Simulation summary

formula & space group & experiment & method & result \\
\hline
CdAsP & I212121 & - & r2SCAN shifted to the HSE06 gap & n$_{∞}$ 3.29; electronic part of the relative permittivity (ε$_{el}$) 10.8; optical constant n at 589 nm 4.11; Δn (long-wavelength limit) 0.256; Δn(589 nm) 0.465; lowest photon energy with direct absorption coefficient α$_{dir}$ ≥ 1 μm⁻¹ 2.01 eV \\
YCaON & P4/mmm & - & r2SCAN shifted to the HSE06 gap & n$_{∞}$ 2.35; electronic part of the relative permittivity (ε$_{el}$) 5.54; optical constant n at 589 nm 2.62; Δn (long-wavelength limit) 0.240; Δn(589 nm) 0.438; lowest photon energy with direct absorption coefficient α$_{dir}$ ≥ 1 μm⁻¹ 1.76 eV \\
ScBi$_{2}$Rb$_{3}$Se$_{6}$ & C2/m & - & r2SCAN shifted to the HSE06 gap + SOC & n$_{∞}$ 2.89; electronic part of the relative permittivity (ε$_{el}$) 8.36; optical constant n at 589 nm 4.28; Δn (long-wavelength limit) 0.419; Δn(589 nm) 1.553; lowest photon energy with direct absorption coefficient α$_{dir}$ ≥ 1 μm⁻¹ 1.96 eV \\
Sc$_{2}$LaNa$_{3}$Se$_{6}$ & C2/m & - & r2SCAN+rVV10 shifted to the HSE06 gap & n$_{∞}$ 2.44; electronic part of the relative permittivity (ε$_{el}$) 5.97; optical constant n at 589 nm 2.65; Δn (long-wavelength limit) 0.165; Δn(589 nm) 0.240; lowest photon energy with direct absorption coefficient α$_{dir}$ ≥ 1 μm⁻¹ 3.14 eV \\
PaMg$_{2}$Li$_{3}$Se$_{6}$ & C2/m & - & r2SCAN shifted to the HSE06 gap & n$_{∞}$ 2.45; electronic part of the relative permittivity (ε$_{el}$) 6.02; optical constant n at 589 nm 2.63; Δn (long-wavelength limit) 0.069; Δn(589 nm) 0.095; Abbe no. 9.3 \\
Mo$_{4}$BiCs$_{5}$O$_{16}$ & C2/c & - & r2SCAN shifted to the HSE06 gap & n$_{∞}$ 1.88; electronic part of the relative permittivity (ε$_{el}$) 3.53; optical constant n at 589 nm 1.92; Δn (long-wavelength limit) 0.013; Δn(589 nm) 0.013; Abbe no. 30 \\
CuAu-ordered AlCuSe$_{2}$ & - & AlCuSe2 (chalcopyrite, I-42d): refractive index 2.6, electronic permittivity 6.3 (from refractive index squared) & r2SCAN+rVV10 shifted to the HSE06 gap & n$_{∞}$ 2.51; electronic part of the relative permittivity (ε$_{el}$) 6.29; optical constant n at 589 nm 2.68; Δn (long-wavelength limit) 0.045; Δn(589 nm) 0.086; lowest photon energy with direct absorption coefficient α$_{dir}$ ≥ 1 μm⁻¹ 2.28 eV \\
AlMn$_{3}$KO$_{8}$ & Cm & - & r2SCAN+U shifted to the HSE06 gap & n$_{∞}$ 2.31; electronic part of the relative permittivity (ε$_{el}$) 5.35; optical constant n at 589 nm 2.44; Δn (long-wavelength limit) 0.150; Δn(589 nm) 0.165; Abbe no. 13 \\
ZnSeO$_{4}$ & I-4 & - & r2SCAN shifted to the HSE06 gap & n$_{∞}$ 1.62; electronic part of the relative permittivity (ε$_{el}$) 2.61; optical constant n at 589 nm 1.64; Δn (long-wavelength limit) 0.028; Δn(589 nm) 0.029; Abbe no. 47 \\
CaSrTl$_{2}$Br$_{6}$ & R3 & - & r2SCAN+rVV10 shifted to the HSE06 gap & n$_{∞}$ 1.88; electronic part of the relative permittivity (ε$_{el}$) 3.52; optical constant n at 589 nm 1.93; Δn (long-wavelength limit) 0.036; Δn(589 nm) 0.040; Abbe no. 24 \\
Cr$_{2}$MnGeSe$_{6}$ & R3 & - & r2SCAN shifted to the HSE06 gap & n$_{∞}$ 4.17; electronic part of the relative permittivity (ε$_{el}$) 17.3; optical constant n at 589 nm 4.04; Δn (long-wavelength limit) 0.077; Δn(589 nm) 0.428; lowest photon energy with direct absorption coefficient α$_{dir}$ ≥ 1 μm⁻¹ 0.93 eV \\
CrScF$_{5}$ & P2$_{1}$/c & - & r2SCAN+U shifted to the HSE06 gap & n$_{∞}$ 1.48; electronic part of the relative permittivity (ε$_{el}$) 2.18; optical constant n at 589 nm 1.49; Δn (long-wavelength limit) 0.022; Δn(589 nm) 0.024; Abbe no. 57 \\
VO$_{2}$ & P2$_{1}$/c & VO2 (phase not stated): refractive index 2.03 (at 1550 nm, metallic phase, above transition); VO2 (semiconducting (low-temperature), P21/c): electronic permittivity 9.7 (in the basal plane, 298 K, perpendicular to c axis of the rutile cell, infrared oscillator fit) & r2SCAN+U shifted to the HSE06 gap & n$_{∞}$ 2.72; electronic part of the relative permittivity (ε$_{el}$) 7.38; optical constant n at 589 nm 3.33; Δn (long-wavelength limit) 0.319; Δn(589 nm) 0.702; lowest photon energy with direct absorption coefficient α$_{dir}$ ≥ 1 μm⁻¹ 2.11 eV \\
Li2MnCl4 & Imma & - & r2SCAN+U shifted to the HSE06 gap & n$_{∞}$ 1.71; electronic part of the relative permittivity (ε$_{el}$) 2.94; optical constant n at 589 nm 1.74; Δn (long-wavelength limit) 0.015; Δn(589 nm) 0.016; Abbe no. 46 \\
KTl(HF2)2 & I422 & - & r2SCAN shifted to the HSE06 gap + SOC & n$_{∞}$ 1.58; electronic part of the relative permittivity (ε$_{el}$) 2.51; optical constant n at 589 nm 1.61; Δn (long-wavelength limit) 0.008; Δn(589 nm) 0.007; Abbe no. 38 \\
Ca2ZnHfS5 & Cmc21 & - & r2SCAN shifted to the HSE06 gap & n$_{∞}$ 2.46; electronic part of the relative permittivity (ε$_{el}$) 6.03; optical constant n at 589 nm 2.63; Δn (long-wavelength limit) 0.090; Δn(589 nm) 0.141; lowest photon energy with direct absorption coefficient α$_{dir}$ ≥ 1 μm⁻¹ 2.47 eV \\